DFT results

r2SCAN+rVV10 gives the reaction Ge (second layer) + Si (top layer) → Ge (top layer) + Si (second layer) (direct exchange between the top two layers; the two bonded atoms swap places directly, with no adatom or vacancy to help) on Cl-covered Si(001)-2×1, strained by −1.5% in its plane (2.29 nm² cell) (remark: not checked against measurements) an activation barrier of 3.54 eV and a reverse barrier of 3.20 eV.
PBEsol predicts that YPdAl (space group Pnma) (DFT-r2SCAN optimised structure, b0 < a0 < c0) has a mean Fermi velocity of 4.57 ×10⁵ m/s.
PBE0-D3(BJ)/SMD//B3LYP-D4 gives OH⁻-induced splitting of SiF3-OSiF3 (SiO2 model cluster) at its Si–O bond under aqueous conditions (microsolvated by 3 extra waters, 1 mol/L etchant, associative route) (remark: this method missed its lab check) a Gibbs energy of the reactant complex relative to the separated reactants (25 °C) of 50.1 kJ/mol, a Gibbs energy of the intermediate relative to the separated reactants (adduct, 25 °C) of -92.1 kJ/mol, a Gibbs energy of the second transition state relative to the separated reactants (Si-O breaks, 25 °C) of -48.4 kJ/mol and a Gibbs energy of the product complex relative to the separated reactants (25 °C) of -89.7 kJ/mol.
transition-state theory on rev-vdW-DF2//r2SCAN+rVV10 predicts that (1-ethyl-1,4-cyclohexadiene)(ethylbenzene)ruthenium adsorbed on a full inhibitor layer of acetylacetone (enol) (bound by Hacac → C5H7O2* + ½ H2; 2.5 per nm²) on Ru (0001), bare (10 Pa gas pressure, 1.57 nm² cell) (remark: not checked against measurements; with estimated vibrations) has a log10 of the equilibrium fractional coverage by the intact molecule, ignoring reactions (250 °C) of -7.3.
ωB97M-V//ωB97X-D3(BJ) predicts that the precomplex for the vapor-phase addition of MoF6 to cyclic NHSiH2NHSiH2 forming Mo(NHSiH2NHSiH2F)F5 (singlet; second reactant: a molecular model of a silazane ring of two Si; surface modeled: silicon nitride) (remark: not checked against measurements; a structure keeps a stray imaginary mode) has an enthalpy at 298 K relative to the separated reactants of -36.4 kJ/mol.
LAK on r2SCAN geometries predicts that an O atom (bonded to 4 Zn; 3.44 Å from the defect) at an O vacancy (charge 0; the missing O was bonded to 1 Ga and 2 Zn; nearest metals Ga at 1.6 Å, Zn at 1.7 Å, Zn at 2.4 Å, Zn at 2.8 Å and Zn at 2.8 Å) in gallium zinc oxide (amorphous, 1 Ga per 5 Zn) (remark: such values missed their lab check; a learned potential made the glass) has a quadrupole coupling C_Q of ¹⁷O of -2.23 MHz.
LAK + defect scattering theory gives off-center O on Rh's site in RhAl (space group Pm-3m) (remark: not checked against measurements) a residual resistivity in the dilute limit of 19.7 μΩ cm per at.%.
HSE06 on r2SCAN geometries gives an H atom (neighbours Ga at 1.58 Å (which has 3 O); nearest O at 2.76 and 2.87 Å) at an O vacancy holding one H (charge -1; as H on metal; the missing O was bonded to 2 In and 1 Ga; nearest metals Ga at 2.0 Å, In at 2.6 Å, In at 2.9 Å, Ga at 2.9 Å and Zn at 3.3 Å) in amorphous InGaZnO4 of low density (5.53 g/cm³) (remark: such values missed their lab check, which had only other elements; a learned potential made the glass; metals trap two of the electrons, and in HSE06 such forms are almost never as stable as charge +1) a quadrupole coupling C_Q of ²H of 0.067 MHz and a field-gradient asymmetry η of 0.14.
r2SCAN gives wurtzite AlN with 83.3% Ga on the cation sublattice (0 GPa, one Ga40Al8N48 quasirandom supercell, spatially uniform +P to −P switching through P6_3/mmc) a spontaneous polarization (half the charge switched along c) of 134.2 μC/cm².
optB88-vdW//r2SCAN+rVV10 predicts that the reaction HfCp(NMe2)3 → C11H22HfN3* + H* (by C-H scission; HfCp(NMe2)3 = (cyclopentadienyl)tris(dimethylamido)hafnium) at a full inhibitor layer of acetylacetone (enol) (bound by Hacac → C5H7O2* + ½ H2; 2.7 per nm²) on Cu (111), bare (slab cell with a surface area of 1.48 nm²) (remark: not checked against measurements; a product has no bond to the surface, and might desorb; the inhibitors move aside, over an unknown barrier) has a reaction energy (from the separated reactants to the adsorbed products) of 0.07 eV.
PBEsol on HSE06 geometries gives C on O's site next to interstitial F in alpha-quartz SiO2 (space group P3221) (charge 0, spin 1/2, about C1 symmetry, nucleus: C with 1 F at 1.36 Å and 2 Si at 1.82 Å, part of the defect and with the most spin) an isotropic ¹³C hyperfine coupling a of 49.5 MHz, an axial ¹³C hyperfine coupling b (A∥ = a + 2b) of 68.8 MHz and a net spin on the atom (in its Voronoi cell) of 0.722 electrons.
r2SCAN predicts that an interstitial La atom in a-SiC:H with 42% H (q = 0, average of the lowest-energy sites of the cells) (remark: the glass is a bond-switching model; charge or spin leaves the guest in some cells) has a net spin moment of 1 μB.
r2SCAN gives HfO2 (Pca2₁) (polar-phase (111) in-plane lattice, ε∥ = +3%, this phase in its lowest-energy epitaxial orientation) (remark: not checked against measurements) an energy relative to the polar Pca21 film of 0.0 meV per formula unit.
r2SCAN with HSE06 band edges gives interstitial Cl in CuAu-ordered GaAlAs2 (space group P-4m2) (an ordered alloy, with the pure elements as reservoirs) (remark: a lower state may be missing; not checked against measurements) a formation energy with Fermi level in mid gap of 1.71 eV and a most stable charge with Fermi level in mid gap of 1 e.
r2SCAN+rVV10 gives the etch step (*Si)2(*SiH)SnH + HCl(g) → (*Si)2SnHCl + *SiH2 (HCl breaking the Sn-Si dimer bond; Sn in place of the reacting Si atom) on Si(100)-(2×1), with one H on each dimer atom (1.18 nm² cell) (remark: this method missed its lab check on barriers) an activation barrier (from the adsorbed state) of 1.16 eV, a transition-state energy (relative to the separated reactants) of 1.02 eV, a reverse barrier of 1.66 eV and an overall barrier (largest rise from any state to a later one) of 1.16 eV.
r2SCAN predicts that CoSi2 (space group Fm-3m) (fluorite phase, constant 2 GPa hydrostatic tensile prestress, uniaxial tension along [100] with all other stresses relaxed, stress and strain measured from the prestressed state) (remark: run without spin, though a magnetic state lies lower at the highest stress; past the first instability in r2SCAN) has a distance between the Si-Si neighbours that the load stretches most (at 60% tensile strain) of 4.265 Å, a distance between the Si-Si neighbours that the load stretches most (at 62.5% tensile strain) of 4.332 Å and a distance between the Si-Si neighbours that the load stretches most (at 65% tensile strain) of 4.398 Å.
ωB97M-V/C-PCM//B3LYP-D4 gives the Si–N bond-breaking step in wet etching of silicon nitride by aqueous HF in the presence of H3O⁺ (SiH-NH at one corner of a Si4(NH)6 cage cluster, H at the others) (3 additional explicit water molecules, 1 M preassociated etchant, associative pathway) (remark: this method missed its lab check; in ωB97M-V/SMD the path only runs downhill; ωB97M-V's Si-N barriers are far below those from measured etch rates) a Gibbs energy barrier at 25 °C (largest rise from the reactants or any minimum reached first) of 0.0 kJ/mol and a log10 of the Eyring rate per bond in s⁻¹ (25 °C, 1 mol/L of preassociated etchant) of 12.8.
ωB97M-V without VV10//ωB97X-D3(BJ) gives gaseous Ta(NtBu)Br2 (name: dibromo(tert-butylimido)tantalum) a dipole moment of 1.58 D.
HSE06 on r2SCAN geometries predicts that an O atom (neighbours Zn at 1.96 Å (which has 3 O), Zn at 2.02 Å (4 O), In at 2.19 Å (6 O), Ga at 2.23 Å (6 O), In at 2.37 Å (4 O); 3.15 Å from the defect) at an O vacancy holding one H (charge 0; as H on metal; the missing O was bonded to 2 Ga and 1 Zn; nearest metals In at 1.9 Å, Zn at 2.2 Å, Ga at 2.7 Å, In at 3.0 Å and Ga at 3.1 Å) in amorphous In-Ga-Zn oxide (In:Ga:Zn = 1:1:2) (remark: not checked against measurements; a learned potential made the glass; it may ionize in a larger cell; this form is never the stable one in HSE06) has an isotropic ¹⁷O hyperfine coupling of -106 MHz, a principal ¹⁷O hyperfine value (smallest in size) of -88.0 MHz, a principal ¹⁷O hyperfine value (middle in size) of -88.0 MHz and a principal ¹⁷O hyperfine value (largest in size) of -142 MHz.
LC-ωPBE-D3(BJ)/SMD//B3LYP-D4 with no outer waters predicts that the aqueous conversion of [Ce(H3SiO4)(OH)(H2O)6]⁺ (square antiprismatic, doublet, ligand bound by 1 O, protonated at O ×3) to [Ce(H2SiO4)(H2O)7]⁺ (dodecahedral, doublet, ligand bound by 1 O, protonated at O ×2) (balanced by liquid water; ligand, in any protonation state: silicate) (remark: not checked against measurements) has a standard Gibbs energy change at 25 °C of 19.0 kJ/mol.
CCSD(T)//ωB97X-D3(BJ) gives the electron-induced loss of a singly charged chlorine cation from gas-phase CoOCl leaving neutral CoO and 2 free electrons (remark: not checked against measurements; some of this molecule's thresholds have a large triples correction) a thermochemical threshold energy at 0 K of 16.93 eV.
ωB97M-V without VV10//ωB97X-D3(BJ) predicts that gaseous Zr(OtBu)4 (name: tetrakis(tert-butoxo)zirconium) has a dipole moment of 0.13 D.
r2SCAN+rVV10 gives (benzene)(1,3-cyclohexadiene)ruthenium adsorbed on a full inhibitor layer of acetylacetone (enol) (bound by Hacac → C5H7O2* + ½ H2; 3.4 per nm²) on TiN(100) (clean surface) (slab cell with a surface area of 1.78 nm²) (remark: its electronic state is in doubt) a shortest distance from the molecule's H to an inhibitor's H of 2.14 Å, a height of the precursor's Ru above the undisturbed layer's top heavy atom of 3.4 Å and a net Bader charge of the adsorbed molecule of 0.00 e.
B2GP-PLYP-D3(BJ)//ωB97X-D3(BJ) predicts that the electron-induced heterolytic dissociation NbF5(C2H4) → NbF5⁻ + C2H4⁺ in the gas phase (remark: not checked against measurements) has a thermochemical threshold energy at 0 K of 8.80 eV.